DFT results

An Al-for-Si substitution (Al_Si) in SnGe3Si2N8 in Imm2, #44 (1 in every 4 substituted) was studied in PBEsol (remark: doubtful), where its total spin moment ms of the cell equals 0.331 μ_B and its max. atomic spin moment ms equals 0.031 μ_B.
A Pb-for-In substitution (Pb_In) in InGaAl3N5 in R3m, #160 (1 in every 4 substituted) was studied in PBEsol+D3(BJ) (remark: doubtful: the moment doesn't fit the electron count, so bands are partly filled on this k-mesh), where its total spin moment ms of the cell equals 0.875 μ_B and its max. atomic spin moment ms equals 0.263 μ_B.
Within PBEsol, a neutral vacant Al site (Va_Al) (site 3 of 3) in InGa2Al3N6 in Cm, #8 (supercell size: 36 atoms) is found to have a total spin moment ms of the cell of 3 μ_B and a max. atomic spin moment ms of 0.497 μ_B.
Within r2SCAN, O substituting for N (site 4 of 4) in Mg2GeSiN4 in Pc (1 in 16) is found to have a total spin moment ms of the cell of 0.998 μ_B and a max. atomic spin moment ms of 0.303 μ_B.
Within PBEsol, a N-for-O substitution (N_O) (next to 3 Nb) in zeta-Nb2O5 (1 in every 20 substituted) is found to have a total spin moment ms of the cell of 1 μ_B and a max. atomic spin moment ms of 0.555 μ_B.
Within PBEsol, an Ag-for-Cd substitution (Ag_Cd) (site 2 of 2) in Cd2SeSO8 in Pm, #6 (1 in every 4 substituted) (remark: doubtful) is found to have a total spin moment ms of the cell of 0.333 μ_B and a max. atomic spin moment ms of 0.147 μ_B.
A neutral vacant Sn site (Va_Sn) in SnSi3 in P3m1, #156 (supercell size: 36 atoms) was studied in LDA (remark: doubtful), where its total spin moment ms of the cell equals 0.393 μ_B and its max. atomic spin moment ms equals 0.150 μ_B.
A neutral In vacancy (site 3 of 4) in Sc3In4GaBAl3N12 in P3 (24-atom cell) was studied in r2SCAN+rVV10, where its total spin moment ms of the cell equals 3 μ_B and its max. atomic spin moment ms equals 0.656 μ_B.
Within PBE, a neutral vacant Pb site (Va_Pb) in PbGeO4 in Pmn2_1, #31 (supercell size: 24 atoms) is found to have a total spin moment ms of the cell of 4 μ_B and a max. atomic spin moment ms of 0.726 μ_B.
Within PBEsol, a K-for-Ba substitution (K_Ba) in rhombohedral Ba2BiTaO6 (1 in every 6 substituted) (remark: doubtful) is found to have a total spin moment ms of the cell of 0.303 μ_B and a max. atomic spin moment ms of 0.022 μ_B.
Within vdW-DF-C09, a Cl-for-O substitution (Cl_O) (next to 3 Al and 1 Ga) in monoclinic GaAlO3 in C2/m, #12 (dopant: Cl, 16.7%) (remark: doubtful: the k-mesh, or the interpolation on it, may be too coarse) is found to have a total spin moment ms of the cell of 0.110 μ_B and a max. atomic spin moment ms of 0.071 μ_B.
A neutral vacant Mg site (Va_Mg) in Sr2MgReO6 in Fm-3m, #225 (supercell size: 40 atoms) was studied in HSE06 (remark: doubtful), where its total spin moment ms of the cell equals 2 μ_B and its max. atomic spin moment ms equals 0.261 μ_B.
A neutral vacant Sc site (Va_Sc) in ScInAl2N4 in P2/m, #10 (supercell size: 32 atoms) was studied in PBEsol (remark: doubtful), where its total spin moment ms of the cell equals 1.005 μ_B.
A Mn-for-Co substitution (Mn_Co) in Co2NiSi6 in P-3m1, #164 (dopant: Mn, 12.5%) was studied in PBE (remark: doubtful), where its total spin moment ms of the cell equals 0.472 μ_B and its max. atomic spin moment ms equals 0.378 μ_B.
An O-for-F substitution (O_F) in ZnZrF6 in Fm-3m, #225 (dopant: O, 16.7%) was studied in PBE, where its total spin moment ms of the cell equals 1 μ_B and its max. atomic spin moment ms equals 0.748 μ_B.
An Y-for-Ba substitution (Y_Ba) in fluorite-type BaF2 (1 in every 8 substituted) was studied in PBEsol (remark: doubtful), where its total spin moment ms of the cell equals 0.111 μ_B and its max. atomic spin moment ms equals 0.004 μ_B.